r2SCAN+D3(BJ) gives LiHgBr3 (C2/m) a shortest distance from Li to its first shell of neighbours of 2.594 Å and a longest distance from Li to its first shell of neighbours of 2.747 Å.